First-principles data

GaB2N3 in Imm2, orthorhombic, (001)-plane biaxial strain: -0.8%; DFT-PBEsol; static permittivity: 9.1